Formula	Case	Functional	Remark	Result
amorphous ternary oxide containing indium and zinc in a mole ratio of 5 to 1	O atom (neighbours In at 2.09 Å (which has 5 O), In at 2.13 Å (5 O), In at 2.20 Å (6 O), In at 2.28 Å (5 O)), defect-free, quenched sample 2, 1 eV broadening, energy scale calibrated to ZnO's measured peak	LAK with a full core hole on r²SCAN geometries	such values missed their lab check; a learned potential made the glass	onset of the O K-edge absorption (where the cross-section reaches 0.25 Mb) 531.31 eV; centroid of the O K-edge absorption (over 528 to 548 eV) 538.44 eV; peak energy of the O K-edge absorption (1st of 2 peaks) 532.9 eV; peak energy of the O K-edge absorption (2nd of 2 peaks) 539.2 eV
amorphous ternary oxide containing indium and gallium in a mole ratio of 3 to 1	O atom (neighbours In at 2.07 Å (which has 5 O), In at 2.13 Å (6 O), In at 2.14 Å (5 O)), defect-free, quenched sample 8, 1 eV broadening, energy scale calibrated to ZnO's measured peak	LAK with a full core hole on r²SCAN geometries	such values missed their lab check; a learned potential made the glass	onset of the O K-edge absorption (where the cross-section reaches 0.25 Mb) 531.37 eV; centroid of the O K-edge absorption (over 528 to 548 eV) 538.42 eV; peak energy of the O K-edge absorption (1st of 4 peaks) 533.2 eV; peak energy of the O K-edge absorption (2nd of 4 peaks) 536.6 eV; peak energy of the O K-edge absorption (3rd of 4 peaks) 541.1 eV; peak energy of the O K-edge absorption (4th of 4 peaks) 544.3 eV